Simulation summary

| Compound | Symmetry | Functional | Remark | Energy of mixing from Sb2S3 and Bi2S3 in the Pnma structure [meV/atom] |
|---|---|---|---|---|
| Bi7SbS12 | Pm | MS1 | doubtful: it includes the strain energy of another functional's geometry | 1.378 |